Computed values

Q: What does SCAN0 give for SiC in No. 44?
A: The calculated band gap is 1.9 eV.
Measurements on SiC (phase not stated) find a band gap of 3.0 eV (indirect).

Task: estimate the HISS+SOC result for Ba₃BeN₂S in No. 123.
Answer: calculated band gap 1.2 eV